Q: What does r2SCAN+D3(BJ)-ATM give for As substituting for Nb in InNbO4 (space group P2/c) (1 in 4)?
A: The substitutional energy is 6.00 eV.

Task: estimate the SevenNet-l3i5+D3(BJ) (machine-learned potential) result for Sc2TaNbO8 (scandium tantalum niobium oxide) (space group Cm, no. 8).
Answer: bulk modulus K 161 GPa

Task: estimate the PBEsol+DMFT result for La6Ni4N6SbP3 (space group Amm2, no. 38).
Answer: largest lasting magnetic moment of any d shell in the paramagnetic regime 0.000 μB, maximum equal-time d-shell moment 0.759 μB and quasi-particle mass in units of the bare band mass 1.021

Q: What does optPBE-vdW give for a (100) film of Rh5Ge3 (about 14 Å thick)?
A: The work function is 4.69 eV.

Task: estimate the HSEsol result for MnFe2ZnN (space group P4/mmm).
Answer: average volume per atom 11.4 Å3/atom

Q: What does PBEsol give for the (10-10) surface of MgY2S3 (space group P-3m1) (9.8 Å film)?
A: The work function is 3.68 eV.

Q: What does PBEsol give for Si_C in Hf2CN (space group R3m, no. 160) (1-in-7 replacement)?
A: The average DOS within approximately ±0.4 eV of the Fermi level is 0.317 states/eV per atom.

Q: What does PBEsol give for InSnGaTe3 (space group Fmm2)?
A: The calculated energy band gap is 0.00 eV.

Task: estimate the r2SCAN+D3(BJ)-ATM result for V_Li^{×} in Na2LiRhH6 (sodium lithium rhodium hydride) (space group P-3m1, no. 164) (relative to the pure elements, supercell of 60 atoms).
Answer: defect formation energy 4.38 eV

Q: What does r²SCAN give for a neutral C vacancy (site 5 of 6) in Ta3Nb2TiC6 (space group P1) (24-atom cell, from the pure elements)?
A: The defect formation energy is 0.84 eV.

Q: What does LDA give for ScIn3S6 (scandium indium sulfide) (space group P21/m, no. 11)?
A: The directional harmonic mean hole mass ⟨1/mh*⟩⁻¹ is 1.131 m₀.

Task: estimate the AM05 result for a neutral In vacancy (site 4 of 4) in In4Ga2AlP7 (space group R3m) (42-atom cell) (remark: doubtful: the moment doesn't fit the electron count, so bands are partly filled on this k-mesh).
Answer: net spin magnetisation per cell 1.137 μB and maximum site-projected spin moment 0.531 μB

Task: estimate the HISS+SOC result for the (11-20) surface of Mg2STe (space group R3m) (12.8 Å film).
Answer: ionization potential (IP) 6.17 eV

Task: estimate the PBEsol result for MgCuP (magnesium copper phosphide) (space group F-43m, no. 216).
Answer: formation energy -0.38 eV per atom

Q: What does SevenNet-0 (machine-learned potential) give for Cs2NiPdC4N4Br2 (space group I4/mmm)?
A: The ω_max(Γ) of the simulation cell is 2244 cm^-1 and the ΔH_mix relative to CsNiC2N2Br (I4/mmm) and CsPdC2N2Br (I4/mmm) is -29.90 meV atom⁻¹.

Q: What does r²SCAN give for a (100)-cut slab of TlCu3Se2 (thallium copper selenide) (thickness t ≈ 14 Å)?
A: The ionization potential (IP) is 3.97 eV.

Q: What does AM05 give for Ti4AuGaC2 (titanium gold gallium carbide) (space group P-6m2, no. 187) (remark: doubtful: it includes the strain energy of another functional's geometry)?
A: The formation energy is -0.77 eV per atom.

Q: What does PBEsol give for a (001)-cut slab of ZrTiSi (zirconium titanium silicide) (roughly 7 angstroms thick, using the ordered phase's crystallographic axes, outermost zirconium atoms replaced by vanadium)?
A: The average DOS within approximately ±0.2 eV of the Fermi level is 0.897 states/eV per atom, the spin polarisation in the vicinity of the Fermi level is -34.73 % and the maximum site-projected spin moment is 0.451 μB.

Task: estimate the r2SCAN+SOC result for the (101) surface of intermetallic Ag5Cu4 (space group I4/mmm, no. 139) (thickness t = 11.3 Å).
Answer: average DOS within approximately ±0.2 eV of the Fermi level 0.291 states/eV per atom

Task: estimate the PBEsol result for LaFeRuGe2 (lanthanum iron ruthenium germanide) (space group I-4m2, no. 119).
Answer: average DOS within approximately ±0.4 eV of the Fermi level 0.812 states/eV per atom

Task: estimate the SevenNet-l3i5+D3(BJ) (machine-learned potential) result for KGeF3 (space group P21/m, no. 11).
Answer: formation energy -2.55 eV per atom

Task: estimate the rev-vdW-DF2 result for AlIn2GaSe2S2 (space group Cm, no. 8) (remark: doubtful: the cell and its end members may not have kept one structure).
Answer: ΔH_mix relative to In3GaSe2S2 (Cm) and Al3GaSe2S2 (Cm) -11.42 meV atom⁻¹

Task: estimate the DSH result for Fe_W in Ba2WO5 (barium tungsten oxide) (space group Pnma, no. 62) (1-in-4 replacement).
Answer: calculated energy gap between occupied and unoccupied states 2.907 eV, net spin magnetisation per cell 4 μB and maximum site-projected spin moment 3.690 μB

Task: estimate the r2SCAN+rVV10 result for the (100) surface of intermetallic La8AgSn2 (space group C2/m, no. 12) (thickness t = 9.4 Å).
Answer: surface energy σ 1.04 J m-2